When YSn<sub>2</sub> (space group Cmcm, no. 63) is calculated with rev-vdW-DF2, the volume is 26.0 Å³/atom.
We ran DFT (r2SCAN) on Co<sub>4</sub>Ni<sub>3</sub>Pt (space group P4/mmm, no. 123) and found that its density is 11.09 g/cm³, its energy above competing phases is 28 meV/atom, its cohesive energy is 4.86 eV/atom and its states at Fermi level is 0.65 per eV per atom.